First-principles data

crystal	symmetry	system	theory	remark	surface energy [J/m2]
KBa7W8O32 (032) surface	No. 1	-	r²SCAN	may be polar	0.5
ZrAu3 (021) surface	No. 59	-	r2SCAN+rVV10	-	1.5
AlSbI6	C2/m	(100) surface	r2SCAN+rVV10	-	0.1
CuMnVO4 (100) surface	No. 63	-	r2SCAN+U+rVV10	-	0.9
MgCdGa (101) surface	No. 62	-	r2SCAN+rVV10	-	0.9
Cd3Te2S (01-13) surface	No. 156	-	r2SCAN+rVV10	-	0.4
La2MgAl3 (12-32) surface	No. 166	-	r2SCAN+rVV10	-	1.3
KCuSe (11-24) surface	No. 194	-	r²SCAN	-	0.3
CaCu5-type SrPt5 (21-31) surface	-	-	r²SCAN	-	1.6
Zr9C4O2 (10-2) surface	No. 12	-	r²SCAN	-	1.7
ZrTa2B4 (110) surface	No. 71	-	r²SCAN	-	3.2
ZrP2S7	Fddd	(110) surface	r2SCAN+rVV10	-	0.3
Ti4WIr3 (103) surface	No. 139	-	r²SCAN	-	2.7
LaCuSb2 (111) surface	No. 129	-	r2SCAN+rVV10	-	1.0
Mg2Ag6Ga3 (011) surface	No. 2	-	r²SCAN	-	0.9
W3Mo (211) surface	No. 225	-	r²SCAN	-	3.6